DFT results

Calculations on the step along [011] on the (100) surface of Co in Fm-3m (unreconstructed, one layer high, from the vicinal (3 -1 1) surface with terraces 3.7 Å wide) with DFT-PBEsol (remark: the same calculation in r2SCAN+rVV10 missed its lab check) yield an energy to form one repeat length of step edge of 189 meV and a ledge energy per unit length of 77.2 meV/Å.